DFT results

DD-PBE0 on HSE06 geometries run on rutile SnO2, In-Nb pair (In_Sn–Nb_Sn), charge +1, spin 1/2, about Cs symmetry, nucleus: Nb with 6 O at 1.90 to 2.05 Å, part of the defect, 5.02 Å from the atom with the most spin (remark: not checked against measurements) finished: ⁹³Nb quadrupole coupling constant e²Qq/h = 36.2 MHz
HSE06 run on monoclinic ZrO2 (P21/c), Nb-Sc pair (Nb_Zr–Sc_Zr), charge -1, spin 1/2, about C1 symmetry, nucleus: Nb with 7 O at 1.96 to 2.31 Å, part of the defect and with the most spin (remark: not checked against measurements) finished: ⁹³Nb quadrupole coupling constant e²Qq/h = 123 MHz, quadrupole asymmetry parameter = 0.29